First-principles data

In2Au4AsBi (space group I4/mmm) by HISS (remark: doubtful: it relaxed to a cell whose proportions differ from the given one's by over 8%) -> calculated band gap 0.0 eV
spinel cadmium aluminate (space group Fd-3m), [110]–[001] shear strain: +4.5% by HSE06 -> calculated band gap 4.3 eV
MgCd4Se5 (space group R3m), +1.2% biaxial strain in the (0001) plane by HISS -> calculated band gap 2.1 eV
ZnSnF6 (space group R-3) by PBEsol -> calculated band gap 3.8 eV
Ga5Al2P3Sb4 (space group R3m), at 3 GPa by PBE0 -> calculated band gap 0.9 eV
Nb3ZrC2N2 (space group P4/mmm) by HSE06 -> calculated band gap 0.0 eV
TlPd2Pt (space group C2/m) by HSE12s -> calculated band gap 0.0 eV
SnZnLi2Te4 (space group I-42m) by r2SCAN50 -> calculated band gap 3.4 eV
ordered Ba0.5Sr0.5In0.5Ga0.5Al (space group Imm2) by HSE12 -> calculated band gap 0.0 eV
ordered InP0.5As0.25Sb0.25 (space group P-4m2) by HSE06 -> calculated band gap 0.5 eV
SnAu2Sb (space group R-3m), +0.75% equibiaxial strain in (11-20) by r²SCAN -> calculated band gap 0.0 eV
monoclinic strontium dicarbide by TASK -> calculated band gap 3.1 eV
ordered Ti0.5Zr0.5VSi (space group I4mm) by N12 -> calculated band gap 0.0 eV
KGeTaO5 (space group C2/c) by r²SCAN -> calculated band gap 3.9 eV
Ti2Zr4O3 (space group C2/m) by HSE06 -> calculated band gap 0.0 eV
In3Au6Nb2Ta (space group Cmmm) by r2SCAN+D3(BJ)+SOC -> calculated band gap 0.0 eV
ordered Ga0.5Al1.5BSb3 (space group P3m1) by r2SCAN0 -> calculated band gap 0.9 eV
chalcopyrite AGS (space group I-42d) by B1WC -> calculated band gap 2.1 eV [lab value: band gap 2.7 eV (chalcopyrite, 298 K)]
AgAu4Ni (space group P4/mmm) by HSE06 -> calculated band gap 0.0 eV
AuKSe2 (space group P4/mbm) by LDA -> calculated band gap 0.7 eV
ordered CaSi1.5Ge0.5O5 (space group P-1) by HISS -> calculated band gap 7.4 eV
InKCl3 (space group R3) by HSEsol -> calculated band gap 3.0 eV
Cd3SeTe2 (space group P3m1) by sX-LDA -> calculated band gap 0.8 eV
Ta5NbC6 (space group P-62m) by r²SCAN -> calculated band gap 0.0 eV
ZrCo2Ge2 (space group I4/mmm) by LDA (VWN) -> calculated band gap 0.0 eV
WTaCSe2 (space group P3m1) by HSE06+D3(BJ) -> calculated band gap 0.0 eV
SnCaF6 (space group P312) by DD-RSH-CAM -> calculated band gap 12.8 eV
Cu8Ga (space group I4/mmm) by WC -> calculated band gap 0.0 eV
AlFeCo2 (space group Fm-3m), [111] axis strained uniaxially by -1.5% by r²SCAN -> calculated band gap 0.0 eV
BaMg2S3 (space group Immm) by HSE06 -> calculated band gap 2.9 eV
RbBrF2 (space group P63/mmc), +2% equibiaxial strain in (0001) by LDA -> calculated band gap 2.8 eV
IrRu5Nb2 (space group Amm2) by r2SCAN+D3(BJ)-ATM -> calculated band gap 0.0 eV